First-principles data

Task: estimate the r2SCAN result for V2RhAu (P4/mmm, No. 123).
Answer: imaginary part of the interband dielectric function at 0.5 eV 63, imaginary part of the interband dielectric function at 0.75 eV 47, imaginary part of the interband dielectric function at 1 eV 44, imaginary part of the interband dielectric function at 1.25 eV 39, imaginary part of the interband dielectric function at 1.5 eV 33 and imaginary part of the interband dielectric function at 2 eV 29

Task: estimate the r2SCAN result for SrIrCuSi2 (I-4m2, No. 119).
Answer: imaginary part of the interband dielectric function at 0.5 eV 50, imaginary part of the interband dielectric function at 0.75 eV 44, imaginary part of the interband dielectric function at 1 eV 23, imaginary part of the interband dielectric function at 1.25 eV 22, imaginary part of the interband dielectric function at 1.5 eV 12 and imaginary part of the interband dielectric function at 2 eV 5.7